With DD-PBE0, we obtain for nitrogen substituting for oxygen in amorphous indium gallium zinc oxide (In:Ga:Zn = 2:3:1) (remark: a learned potential made the glass; not checked against measurements, and a related check on crystals missed) a standard deviation of the (+1/-1) charge transition level over sites of 0.29 eV.